Ga dangling bond back-bonded to three N atoms near the interface of Si3N4 on the polar faces of GaN, 0.6 Å into the GaN from interface 1, the Ga face, (0001), of GaN against Si3N4, total charge 0, reaction: Ga-H + HF → Ga-F + H2 / DFT-r2SCAN (remark: one path at one site in one model; not checked against measurements) / reaction energy referenced to isolated reactants, with the products fully separated: -1.10 eV
HfSiO4 in I41/amd, P on Si's site next to a vacancy of Si, charge 0, spin 1/2, about C1 symmetry, nucleus: P with 4 O at 1.54 to 1.55 Å, part of the defect, 4.4 Å from the atom with the most spin / DFT-HSE06 (remark: the isotropic part lacks core polarization) / ³¹P HFC Axx (principal value of smallest magnitude): 0.62 MHz / ³¹P A-tensor principal component of second-largest magnitude: -0.64 MHz / strongest principal phosphorus-31 hyperfine coupling: -0.72 MHz
reaction of the F⁻ anion with Zr(OH)3–OZr(OH)3 (model compound for ZrO2) that cleaves the Zr–O linkage in water, explicit solvation by 4 further H2O, 1 mol dm⁻³ etchant, mechanism in which the metal first coordinates the new ligand / ωB97M-V/SMD//B3LYP-D4 (remark: this method missed its lab check; includes the metal's uptake of water; the metal may hold too few waters; forms with a further bridge, which can be much lower, were left out) / electronic energy of the reactant complex relative to the isolated reactants: -157.9 kJ mol⁻¹ / electronic energy of the first saddle point (Zr–F bond formation) measured from the separated reactants: -135.9 kJ mol⁻¹ / Eel(intermediate) − Eel(separated reactants) with the bond intact and a new non-H2O ligand on the metal: -193.4 kJ mol⁻¹ / relative electronic energy of TS2 (Zr-O scission, separated reactants as zero): -145.6 kJ mol⁻¹ / ΔE_elec of the product complex vs. separated reactants: -167.9 kJ mol⁻¹
the reaction Al(CH3)2Cl* → Al(CH3)2* + Cl* on Al-terminated Al3Ta(110) precovered with 15.1 F per nm², 1.4 nm² cell / harmonic transition-state theory on optB88-vdW//rev-vdW-DF2 (remark: the same calculation in rev-vdW-DF2 missed its lab check on clean surfaces' barriers; the layer has a lower arrangement that the search missed; the surface itself rearranges; counts from the reactant's rearranged layer; the search may have missed a lower arrangement of the layer; may include a further rebuilding of the surface; any barrier to entering the layer is left out; may be too fast, as any rise to the separated fragments isn't counted) / log10 of the reactive sticking probability at 300 °C, assuming no blocking by the layer: 0.0
regular Si-Si bond with added 2 H near the interface of Si4O5N2 on Si(001), 1.0 Å from interface 1 on the Si side / DFT-r2SCAN (remark: one site in one model; a metastable level in HSE06; its rebonding leaves an atom further out short of a bond; the defect moves or rebonds away from this site; the same calculation in HSE06 missed its lab check) / (+2/+1) charge transition level above the Si VBM: 0.31 eV
monoclinic HfO2 in No. 14, W on the Hf site adjacent to Ba on the Hf site, charge 0, atom: Ba with 8 O at 2.37 to 3.26 Å, part of the defect / PBEsol ΔSCF on r2SCAN geometries (remark: such values missed their lab check, which had only other elements) / Ba 3d core-level binding energy shift relative to substitutional Ba on the Hf site in charge state -2: 0.66 eV
amorphous In-Ga-Zn-O (In:Ga:Zn = 5:1:6), O atom (bonded to 1 In and 3 Zn; 3.08 Å from the defect) at an O vacancy with one H 3.7 Å away (charge -1; as H on metal; the missing O was bonded to 2 In and 2 Zn; the metals nearest to the vacant site are Zn at 1.8 Å, In at 2.0 Å, Zn at 2.3 Å, In at 2.7 Å and In at 3.4 Å) / DFT-r2SCAN (remark: not checked against measurements; a learned potential made the glass; it may ionize in a larger cell; metals trap two of the electrons, and in HSE06 such forms are almost never as stable as charge +1; without the cell's charged background, about 0.2 eV higher per unit of positive charge; with the core hole its sign may differ) / initial-state O 1s core-level binding energy shift relative to the O average in the defect-free film: 0.20 eV / O 1s BE shift (initial state only, same atom, defective minus pristine): -0.08 eV
hexagonal La2O3 in P-3m1, Co on La's site / DFT-HSE06 (remark: less sure for a partly filled d or f shell; r2SCAN misplaces the host's 4f levels; the host's gap may be too narrow; this method missed its lab check) / (-1/-2) CTL above the VBM: 4.17 eV / (-1/-2) CTL below the CBM: 1.07 eV / (-2/-3) CTL above the VBM: 4.86 eV / (-2/-3) CTL below the CBM: 0.37 eV